DFT results

crystal, space group, functional, remark, result
V3MoRu2, P4/mmm, r²SCAN, -, per-atom electron population of the occupied V(3d) states 3.8; centre of gravity of the occupied V 3d states with respect to the Fermi energy -2.54 eV; per-atom electron population of the occupied Mo(4d) states 5.4; centre of gravity of the occupied Mo 4d states with respect to the Fermi energy -2.70 eV; per-atom electron population of the occupied Ru(4d) states 7.3; centre of gravity of the occupied Ru 4d states with respect to the Fermi energy -3.45 eV
Ba2Pt4CuSb3, P-4m2, r²SCAN, -, volume-specific absorption cross-section σ_abs/V of a small sphere in H₂O (400–700 nm) 21 μm²/μm³; volume-specific absorption cross-section σ_abs/V of a small sphere in H₂O (700–1350 nm) 8.5 μm²/μm³
Ba2LaAg3O6, P4/mmm, HSE, -, calculated energy gap 0.0 eV
CaCrP2O7, P2_1/c, r²SCAN+U, -, total magnetic moment per atom 0.0 μ_B/atom
Ra2CdNpO6, Fm-3m, r²SCAN, -, nearest-neighbour bond length d(Np–O) 2.06 Å; nearest-neighbour bond length d(Cd–O) 2.28 Å; nearest-neighbour bond length d(Ra–O) 3.08 Å
DyPdTl, P-62m, r²SCAN, -, principal component of the electric field gradient at the thallium site -18.7 ×10²¹ V/m²; η of the EFG at Tl 0.34
Cu2Cr3NbS8, C2, r²SCAN, -, average partial charge on copper by Bader partitioning 0.62 e; average partial charge on chromium by Bader partitioning 1.40 e; average partial charge on niobium by Bader partitioning 2.04 e; average partial charge on sulfur by Bader partitioning -0.93 e
Cd2Sn2AsP3, C2, r²SCAN+rVV10, -, principal component of the electric field gradient at the cadmium site 3.29 ×10²¹ V/m²; η of the EFG at Cd 0.38; principal component of the electric field gradient at the tin site 0.57 ×10²¹ V/m²; η of the EFG at Sn 0.38; principal component of the electric field gradient at the arsenic site -15.9 ×10²¹ V/m²; η of the EFG at As 0.67
In2(O2)F6, Fmmm, r²SCAN+rVV10, elastically unstable, elastic modulus c44 9.7 GPa; elastic modulus c55 -1.6 GPa; elastic modulus c66 10.4 GPa
Rb2GaNpCl6, P-1, r²SCAN+rVV10, -, electron effective mass at 15° from [101] 47 m₀
DyZn12, I4/mmm, r²SCAN, -, nearest-neighbour Zn–Zn distance 2.55 Å; nearest-neighbour bond length d(Dy–Zn) 3.10 Å
Ce2Ti2SiO9, C2/m, HSE, -, magnitude of the largest Ce magnetic moment within atomic spheres 0.94 μ_B